Computed values

compound & space group & case & theory & remark & result \\
\hline
gaseous Hf(NH3) & - & name: amminehafnium & ωB97X-D3(BJ) & - & Hirshfeld charge on Hf -0.20 e; Hirshfeld partial charge of the ammonia ligand 0.20 e; Hirshfeld atomic spin population of hafnium 1.93; Hirshfeld spin population of the ammine ligand 0.07 \\
W(110) (bare) versus β-phase Si₃N₄(0001) terminated by OH at 6.0 per nm² and NH at 6.0 per nm² & - & initial uptake of tetrakis(dimethylamido)hafnium after the inhibitor butanal (100 Pa; a full layer wherever it stays), precursor at 10 Pa & transition-state theory on rev-vdW-DF2//r2SCAN+rVV10 (no better than guessing on published processes) & this method missed its lab check on sticking probabilities; first steps on ideal surfaces, not a film's selectivity; the slab has a lower form; this approach missed its lab check on selectivity; uptake on W(110) may be too high & log₁₀ of the uptake selectivity ratio, W(110) over hydroxylated Si₃N₄, at 150 °C -19.7; log₁₀ of the uptake selectivity ratio, W(110) over hydroxylated Si₃N₄, at 250 °C -18.0; log₁₀ of the uptake selectivity ratio, W(110) over hydroxylated Si₃N₄, at 350 °C -16.5 \\
amorphous InGaZnO₄ (a-InGaZnO₄) & - & Zn atom (neighbours O at 1.87, 1.91, 1.94 and 2.09 Å; nearest metal Zn at 3.07 Å; 3.91 Å from the defect) at interstitial H (charge 0; as H on metal; nearest metals Zn at 1.7 Å, Ga at 2.4 Å, In at 2.7 Å, Zn at 2.8 Å and Ga at 2.9 Å) & DFT (r2SCAN) & a learned potential made the glass; the structure isn't a minimum in HSE06; the isotropic part lacks core polarization; this form is never the stable one in HSE06 & isotropic HFCC of ⁶⁷Zn -4.0 MHz; principal value of A(⁶⁷Zn) with the smallest magnitude -1.1 MHz; ⁶⁷Zn hyperfine principal value (intermediate in magnitude) -4.4 MHz; largest-magnitude principal value of the ⁶⁷Zn hyperfine tensor -6.6 MHz \\
GaAl7N8 & Cm & Na on Al's site, an ordered alloy, on the 2a site with 4 N neighbours at a mean 1.90 Å, in the growth that favours it most, with chemical potentials relative to the elements of -0.15 eV for Na and -2.23 eV for Al & r2SCAN with HSE06 band edges + a polaron self-interaction correction & a lower state may be missing; not converged with the cell's size; not checked against measurements & formation energy at the VBM for charge state -1 6.64 eV \\
amorphous In-W oxide (In:W = 5:1) & - & - & DFT (r2SCAN) & a learned potential made the glass; not checked against measurements & mean net Bader charge of In 1.96 e; mean net Bader charge of W 3.07 e; mean net Bader charge of O -1.22 e \\
a-InGaZnO (In:Ga:Zn = 3:1:2) & - & O atom (bonded to 2 In and 1 Ga; 2.64 Å from the defect) at an O vacancy holding two H (charge +2; as one H on metal and a hydroxyl; the missing O was bonded to 2 In and 1 Ga; nearest metals Ga at 1.8 Å, In at 2.2 Å, In at 2.4 Å, Ga at 3.4 Å and Zn at 3.5 Å) & DFT (r2SCAN) & such values missed their lab check; a learned potential made the glass; the sign means little, as η is near 1 & electric quadrupole coupling constant C_Q of the O-17 nucleus -5.13 MHz; η_Q 1 \\
gas-phase abstraction Ru(dmbd)(CO)3 + Cl → Ru(CH3C(CH2)C(CH2)CH2)(CO)3 + HCl & - & dmbd: 2,3-dimethylbutadiene & ωB97X-D3(BJ) & - & q_Ru (Hirshfeld, product 1) 0.29 e; newly formed Cl–H bond distance in product 2 1.28 angstrom; Mayer bond order of the new Cl-H bond in the second product 0.99; Hirshfeld charge of the chlorine atom in the second product -0.13 e \\
bare Mo(110) surface & - & reaction Mo(NMe2)4 → C8H23MoN4* + H* (by C-H scission; Mo(NMe2)4 = tetrakis(dimethylamido)molybdenum) at a full inhibitor layer of acetylacetone (enol) (bound by Hacac → C5H7O2* + ½ H2; 3.3 per nm²), 1.54 nm² cell, gas at 10 Pa & transition-state theory on rev-vdW-DF2//r2SCAN+rVV10 & not checked against measurements; a product has no bond to the surface, and might desorb; an unconfirmed saddle; with estimated vibrations & log10 of the reverse rate constant in s⁻¹ at 250 °C -0.9 \\
amorphous HfO₂ with 6.7 OH per 100 Å² of surface & - & reaction HfCl4 → HfCl3* + Cl* at a full inhibitor layer of methanesulfonic acid (bound by MeSO3H + OH* → CH3SO3* + H2O; 4.2 per nm²), less one molecule per cell,, 1.19 nm² cell, gas at 10 Pa & transition-state theory on ωB97M-V//r2SCAN+rVV10 & not checked against measurements; one patch of a glass that a learned potential made; the reference layer relaxed to a lower form; with estimated vibrations & log10 of the first-order rate constant for reaction of the adsorbed species, in s⁻¹, at 250 °C 3.9 \\
gaseous AsCl2⁻ & - & singlet, anion of: arsenic dichloride & r2SCAN-D4//ωB97X-D3(BJ) & a ground state's spin is unsure & triplet energy relative to the singlet (without ZPE) -0.04 eV \\
α-cristobalite SiO2(101) with 4.9 single silanols per nm² & - & surface O atom (bonded to Si, and to Hf of the adsorbate; level with the adsorbate-free surface's top heavy atom; one of 2 alike) beside the adsorbed product of the step O-H* + O-Hf(NEtMe)3* → (O)2Hf(NEtMe)2* + HNEtMe (earlier: Hf(NEtMe)4 binds at O-H and loses NEtMe as HNEtMe), coverage 0.61 per nm² & r2SCAN ΔSCF on r2SCAN+rVV10 geometries & its lab check passed, but had no case like this; the product may have lower forms & O 1s BE (vs. E_vac of the adsorbate-free surface, one-point calibration to experiment) 536.96 eV; O 1s CLS relative to the substrate component -1.01 eV; initial-state term of ΔE_B(O 1s) relative to the substrate line -0.40 eV; core-hole screening contribution to the O 1s BE shift relative to the substrate signal -0.61 eV \\
one Hf atom on suspended single-layer 1H-MoSe₂ with two vertically aligned Se vacancies, one per face & - & where it lands & r2SCAN+rVV10 & - & QTAIM charge of Hf 1.23 e; m_Hirshfeld(Hf) 0.00 μB; total magnetic moment 0 μB; shortest Hf–Mo interatomic distance 2.63 angstrom \\
MgO (magnesium oxide) & - & Pᵢ, charge +3, no free-carrier scattering, 1e20 defects/cm³ & HSE06 (partly with r2SCAN force constants) + T-matrix and Boltzmann transport & the same calculation in r2SCAN missed its lab check on dopants that give free carriers; the defect's scattering is probably a little low & lattice thermal conductivity κ_L at 200 K 41.4 W/m-K; lattice thermal conductivity κ_L at 400 K 24.9 W/m-K; lattice thermal conductivity κ_L at 600 K 17.8 W/m-K \\
Si (silicon) & - & Hᵢ–Se_Si pair, charge +1, atom: Si with 3 Si at 2.34 to 2.36 Å and 1 Se at 2.44 Å, 2.4 Å from the defect & PBEsol ΔSCF on r2SCAN geometries & such values missed their lab check; one k-point can split like atoms by about 0.3 eV; the frozen core may make Si's shifts 10 to 20% too large & Si 2p binding energy shift with respect to the pristine bulk 0.98 eV \\
isolated neutral Ba–Au atom pair & - & lowest electronic state found, head-on collision, by centre-of-mass energy & scalar-relativistic Hartree-Fock & not checked against measurements & distance of closest approach r_0 at E = 1 eV 2.273 angstrom; distance of closest approach r_0 at E = 3 eV 2.128 angstrom; distance of closest approach r_0 at E = 10 eV 1.854 angstrom; distance of closest approach r_0 at E = 30 eV 1.583 angstrom; distance of closest approach r_0 at E = 100 eV 1.291 angstrom; distance of closest approach r_0 at E = 300 eV 1.042 angstrom \\
a-Al₂O₃ functionalized with OH at 7.2 groups/nm² & - & Cl atom (no bond to the surface; accepting 3 H bonds from O) of reacted SiMeCl3 (split into CH3Cl2Si (on O) and Cl (with no bond to the surface)), coverage 0.90 per nm² & r2SCAN ΔSCF on r2SCAN+rVV10 geometries & its lab check passed, but had no case like this; one small patch, and a learned potential made the glass; the surface is metastable, as it has a lower form; other products may be lower & Cl 2p3/2 BE (vs. E_vac of the adsorbate-free surface, one-point calibration to experiment) 203.11 eV \\